otherwise clean Ge(001)-2×1, reaction H* + H* → H2(g) (recombinative desorption) at neighbouring atoms of two dimers in one row (Ge-H and Si-H), 2.56 nm² cell; transition-state theory on HSE06-D3(BJ)//r²SCAN+rVV10 (remark: r2SCAN+rVV10 missed its lab check on barriers); log10 of the rate constant of crossing the barrier in s⁻¹ (300 °C): -1.9; log10 of the rate constant of crossing the barrier in s⁻¹ (400 °C): 0.4; log10 of the rate constant of crossing the barrier in s⁻¹ (500 °C): 2.0
clean Si(001)-2×1 with rebonded SB steps, reaction AsH3(g) → AsH2* + H* (dissociative adsorption) at two neighbouring rebonded atoms at a step's foot (bare Si and bare Si), 4.73 nm² cell; transition-state theory on r²SCAN+rVV10 (remark: this method missed its lab check on barriers; the steps were kept buckled, though a level form with spins is lower in some methods); log10 of the rate constant of crossing the barrier in s⁻¹ (from the adsorbed state, 1000 °C): 11.9
hydroxylated (101) surface of α-cristobalite SiO2, 4.9 OH nm⁻², all single silanols, reaction O-MoCl4* + HCOOH → O-MoCl3(O2CH)* + HCl (co-reactant's ligand exchange; following O-H* + MoCl5 → O-MoCl4* + HCl; the grafted Mo is bonded to one O of the surface), 1.63 nm² simulation cell; transition-state theory on HSE06-D3(BJ)//r²SCAN+rVV10 with a ωB97M-V cluster correction (remark: r2SCAN+rVV10 missed its lab check on barriers; a lower path may exist); log10 of the rate constant of crossing the barrier in s⁻¹ (from the adsorbed state, 300 °C): 6.3; log10 of the rate constant of crossing the barrier in s⁻¹ (from the adsorbed state, 400 °C): 7.4
β-Si3N4(0001), surface coverage 6.0 NH2 nm⁻² and 6.0 NH nm⁻², reaction N-Si(SiCl3)Cl2* + NH3 → N-Si(SiCl3)Cl(NH2)* + HCl (co-reactant's ligand exchange; following N-H* + Si2Cl6 → N-Si(SiCl3)Cl2* + HCl; the grafted Si is bonded to one NH of the surface; SiCl3 = trichlorosilyl), 1.50 nm² simulation cell; transition-state theory on ωB97M-V//r²SCAN+rVV10 (remark: r2SCAN+rVV10 missed its lab check on barriers; the products lie above the transition state; the saddle may be that of another motion); log10 of the rate constant of crossing the barrier in s⁻¹ (from the adsorbed state, 300 °C): 9.0; log10 of the rate constant of crossing the barrier in s⁻¹ (from the adsorbed state, 400 °C): 9.9
bare anatase TiO2(101) surface, etch step *OH + *OH → *O + H2O(g) (H2O forming from OH and a neighbouring OH; once the site has reacted with 2 HCl), in-plane supercell area: 1.16 nm2; transition-state theory on RPBE//r²SCAN+rVV10 (remark: not checked against measurements; the initial surface may have a lower form; the products lie above the transition state); log10 of the rate constant of crossing the barrier in s⁻¹ (25 °C): -0.2; log10 of the rate constant of crossing the barrier in s⁻¹ (250 °C): 5.2; log10 of the rate constant of crossing the barrier in s⁻¹ (600 °C): 8.0